Calculated properties

rhombohedral B6 Nb2 Ti1 (R-3m, rhombohedral) was studied in LDA, where its formation energy equals -0.93 eV/atom. tetragonal Cd1 Mg1 S1 Se1 (I4₁md, tetragonal) was studied in PBEsol, where its formation energy equals -0.92 eV/atom. Within r²SCAN+D3(BJ), rhombohedral Lu2 N2 Zr1 (R-3m, rhombohedral) is found to have a formation energy of -1.63 eV/atom. Within PBEsol, orthorhombic Al2 Ga1 N1 P2 (Imm2, orthorhombic) is found to have a formation energy of -0.58 eV/atom. Within LDA, In2Ge2Ga2Te5Se (Amm2) (remark: doubtful: it includes the strain energy of another functional's geometry) is found to have a formation energy of -0.19 eV/atom. B2NP (I-42d) was studied in LDA (remark: doubtful: it includes the strain energy of another functional's geometry), where its formation energy equals -0.76 eV/atom. Within r²SCAN+rVV10, rhombohedral Al2 B6 Ga1 (R-3m, rhombohedral) is found to have a formation energy of 0.11 eV/atom. Within HSE06, hexagonal Ni1 Pd5 (P-62m, hexagonal) is found to have a formation energy of -0.10 eV/atom. rhombohedral Ge3 Si2 (R-3m, rhombohedral) was studied in r2SCAN, where its formation energy equals 0.01 eV/atom. tetragonal Ag1 Cu1 In4 (P4/mmm, tetragonal) was studied in r2SCAN, where its formation energy equals -0.06 eV/atom. Within PBEsol, triclinic Hf1 In1 Nb3 Pt1 (P1, triclinic) is found to have a formation energy of -0.27 eV/atom. Sc2Ni2Zn (Immm) was studied in PBEsol, where its formation energy equals -0.51 eV/atom.